Relaxed structures from a DFT study of the gas-phase silylation Rh(CH2CHCH2)3 + Si2Cl6 → Rh(CH2CHCH2)2(SiCl3) + SiCl3CH2CHCH2

They can include metastable forms and fragments. Learned potentials proposed many of the starting structures.

The products' complex (9 C, 6 Cl, 15 H, 1 Rh and 2 Si atoms, singlet), relaxed in ωB97X-D3(BJ):
33
pbc="F F F"
Rh 0.435 0.082 -0.731
C 0.468 1.259 1.16
H 1.333 0.964 1.76
H 0.42 2.313 0.883
C -0.7 0.509 1.185
H -1.617 1.001 0.856
C -0.923 -0.652 2.12
H 0.017 -1.154 2.388
H -1.598 -1.41 1.693
C 1.201 -1.374 -2.123
H 0.584 -2.274 -2.194
H 1.54 -1.004 -3.095
C 2.085 -1.255 -1.002
H 3.04 -0.733 -1.092
C 1.558 -1.55 0.261
H 2.148 -1.301 1.147
H 0.815 -2.342 0.376
C 1.828 1.807 -1.441
H 2.812 1.584 -1.862
H 1.819 2.516 -0.615
C 0.699 1.617 -2.25
H 0.825 1.181 -3.246
C -0.625 1.679 -1.722
H -0.863 2.409 -0.943
H -1.449 1.469 -2.408
Cl -3.315 -0.357 -0.56
Si -1.485 -1.065 -1.252
Cl -1.542 -3.058 -0.64
Cl -1.86 -1.191 -3.295
Si -1.698 -0.081 3.704
Cl -2.085 -1.677 4.899
Cl -0.436 1.174 4.695
Cl -3.431 0.912 3.344
